pyrochlore gadolinium hafnate by DFT-HSE06 -> maximum atomic magnetic moment μ_max 6.87 μ_B, spontaneous magnetization 0.00 T, energetic preference for ferromagnetism over the lowest-lying alternative ordering -1 meV per magnetic atom
Zr2CoCuGe2 (space group P21/m) by DFT-r2SCAN -> maximum atomic magnetic moment μ_max 1.03 μ_B, spontaneous magnetization 0.00 T, absolute DOS spin polarization at EF 0.00 %, energetic preference for ferromagnetism over the lowest-lying alternative ordering -20 meV per magnetic atom
hexagonal Rh3Y7 (space group P63mc) by DFT-r2SCAN -> maximum atomic magnetic moment μ_max 0.07 μ_B, spontaneous magnetization 0.01 T, absolute DOS spin polarization at EF 8 %
monoclinic GaMn (space group P21) by DFT-r2SCAN -> maximum atomic magnetic moment μ_max 3.52 μ_B, absolute DOS spin polarization at EF 0.00 %
orthorhombic PtV12Ge3 (space group Pmmm) by DFT-r2SCAN (remark: the magnetic order is undecided) -> maximum atomic magnetic moment μ_max 0.39 μ_B, spontaneous magnetization 0.00 T, absolute DOS spin polarization at EF 0.00 %, energetic preference for ferromagnetism over the lowest-lying alternative ordering -1 meV per magnetic atom
tetragonal Pt2Ni (space group I4/mmm) by DFT-r2SCAN -> maximum atomic magnetic moment μ_max 1.08 μ_B, spontaneous magnetization 0.47 T, absolute DOS spin polarization at EF 50 %, energetic preference for ferromagnetism over the lowest-lying alternative ordering 10 meV per magnetic atom
monoclinic LaCoO3 (lanthanum cobaltate) (space group C2/c) by DFT-HSE06 -> maximum atomic magnetic moment μ_max 3.02 μ_B, spontaneous magnetization 0.41 T; vs measured: LaCoO3 (phase not stated): saturation moment per atom 0.14 μB (film, 10 K, epitaxially strained on LSAT(111))
orthorhombic Ni5Si (space group Cmmm) by DFT-r2SCAN -> maximum atomic magnetic moment μ_max 0.47 μ_B, spontaneous magnetization 0.35 T, absolute DOS spin polarization at EF 53 %, energetic preference for ferromagnetism over the lowest-lying alternative ordering 16 meV per magnetic atom
tetragonal FeTa4Si (space group P4/mcc) by DFT-r2SCAN -> maximum atomic magnetic moment μ_max 1.58 μ_B, spontaneous magnetization 0.00 T, absolute DOS spin polarization at EF 0.00 %, energetic preference for ferromagnetism over the lowest-lying alternative ordering -18 meV per magnetic atom
triclinic FeTe8S7O32 (space group P1) by DFT-r2SCAN (remark: the magnetic order is undecided) -> maximum atomic magnetic moment μ_max 2.98 μ_B, spontaneous magnetization 0.06 T, energetic preference for ferromagnetism over the lowest-lying alternative ordering 0.0 meV per magnetic atom
rhombohedral VCrO3 (space group R3c) by r²SCAN+U (remark: the magnetic order is undecided) -> maximum atomic magnetic moment μ_max 2.39 μ_B, spontaneous magnetization 0.00 T, energetic preference for ferromagnetism over the lowest-lying alternative ordering -29 meV per magnetic atom
triclinic PtBi3Ge6O18 (space group P1) by DFT-r2SCAN (remark: the magnetic order is undecided) -> maximum atomic magnetic moment μ_max 0.45 μ_B, spontaneous magnetization 0.03 T, energetic preference for ferromagnetism over the lowest-lying alternative ordering 0.0 meV per magnetic atom